Computed values

crystal & space group & case & functional & remark & E_form [eV] \\
\hline
ferroelectric LiTaO3 & R3c & neutral Ta vacancy, 40-atom cell, from the pure elements & revPBE & doubtful: it includes the strain energy of another functional's geometry & 17.55 \\
Cd4 S2 Se1 Te1 & R3m & neutral point defect Se_{S} (site 2 of 2), 32-atom cell, from the pure elements & PET-OMat-S+D3(BJ) (machine-learned potential) & - & 0.21 \\
ZrO2 & C2/m & neutral O vacancy (site 2 of 4), 36-atom cell, O-rich & PBEsol & - & 6.50 \\
Ba5 Ge3 & P4/ncc & neutral point defect V_{Ge} (next to 1 Ge), 32-atom cell, Ba-rich & PET-OMAD-S (machine-learned potential) & - & 0.22 \\